Calculated properties

Task: estimate the r2SCAN result for Sc replacing Zn in ordered inverse spinel Zn2SnO4 (space group P4_122) (on the 4a site with 6 O neighbours at a mean 2.13 Å).
Answer: distance from the Sc atom to its nearest neighbour, O (charge +1) 2.05 Å and displacement of the Sc atom from the lattice site (charge +1) 0.00 Å